Simulation summary

CuAuO2 (P21/m) by DFT-LDA (remark: doubtful: it includes the strain energy of another functional's geometry) → formation enthalpy -0.4 eV per atom
Ti2Au2C (R-3m) by r2SCAN+SOC (remark: doubtful: it includes the strain energy of another functional's geometry) → formation enthalpy -0.7 eV per atom
Hf8TeSeS2 (Imm2) by MS-B86bl (remark: doubtful: it includes the strain energy of another functional's geometry) → formation enthalpy -0.8 eV per atom
rhombohedral Nb2CSe2 (R-3m, #166) by rVV10 → formation enthalpy -0.8 eV per atom
tetragonal Zr2N2O (I4/mmm, #139) by DFT (PBEsol) → formation enthalpy -2.2 eV per atom
monoclinic Al2InB2As5 (Cm, #8) by r2SCAN+SOC (remark: doubtful: it includes the strain energy of another functional's geometry) → formation enthalpy -0.2 eV per atom
Mo2SeTe3 (Pm) by rVV10 → formation enthalpy -0.3 eV per atom
Sc2NO (C2/c) by r2SCAN meta-GGA → formation enthalpy -2.8 eV per atom
tetragonal Ga3NbTi4 (I4/mmm, #139) by r2SCAN meta-GGA → formation enthalpy -0.5 eV per atom
tetragonal Cu2SrO2 (I41/amd, #141) by DFT (PBEsol) → formation enthalpy -1.4 eV per atom
orthorhombic RhHfSi (Pnma, #62) by SevenNet-l3i5 (machine-learned potential) → formation enthalpy -1.1 eV per atom
monoclinic Y6CSe5 (C2/m, #12) by r2SCAN-L (remark: doubtful: it includes the strain energy of another functional's geometry) → formation enthalpy -1.8 eV per atom
triclinic LiNa3H12Si8O24 (P1, #1) by MACE-MPA-0 (machine-learned potential) → formation enthalpy -2.2 eV per atom
tetragonal Al5Cu2Ni2Co (P4mm, #99) by DFT (PBEsol) → formation enthalpy -0.5 eV per atom
orthorhombic PdRb2SSe (Cmc21, #36) by MS-PBEl (remark: doubtful: it includes the strain energy of another functional's geometry) → formation enthalpy -0.9 eV per atom
MnNi4Si6 (I-42m) by MACE-MPA-0 (machine-learned potential) → formation enthalpy -0.3 eV per atom